## trigonal CdMg₃S₃Te (P3m1), biaxially strained by +2% in the (0001) plane
GW (G0W0@PBE) results
theoretical band gap Eg: 2.34 eV

## rhombohedral lanthanum yttrium aluminum oxide (LaYAl₂O₆) (R32), ε_[0001] = +2.4%, uniaxial
hybrid DFT (HSE06) results
theoretical band gap Eg: 6.24 eV

## monoclinic sodium tin oxide (Na₄SnO₃) (Cc), biaxially strained by -2.4% in the (100) plane
PBE0@PBE results
theoretical band gap Eg: 3.42 eV

## trigonal ordered Ga₀.₅Al₀.₅N (P3m1), P3m1 chemical order, 50% hetero-pairs
HSE06@PBE results
theoretical band gap Eg: 3.99 eV